Simulation summary

ScGa3O6 (R-3) by GGA-PBEsol => hole mass (harmonic mean over directions) 2.027 m_e, energy relative to the R3 order with 50% unlike pairs -3.659 meV/atom
marcasite-type OsP2 (Pnnm), +2% uniaxial strain along [100], other dimensions held by r²SCAN => energy relative to the unstrained cell 8.056 meV/atom, uniaxial stress, positive in tension 8.613 GPa
Al2BiScO6 (P4/mmm) by MACE-MPA-0 (machine-learned potential) => formation energy -2.56 eV/atom
ReSSe (P-6m2) by rev-vdW-DF2 => density of states within about 0.2 eV of the Fermi level 0.934 states/eV per atom, shear modulus (Hill average) 20.03 GPa, Young's modulus (Hill average) 51.84 GPa, elastic constant C11 74.43 GPa, elastic constant C12 31.31 GPa, elastic constant C13 26.05 GPa